DFT results

Rb2CuVO4 (space group P21/c)
functional: DFT (r2SCAN)
theoretical band gap: 2.61 eV

MgAl<sub>2</sub>SiN<sub>4</sub> (space group Pmn2<sub>1</sub>)
functional: hybrid DFT (HSE06)
theoretical band gap: 5.69 eV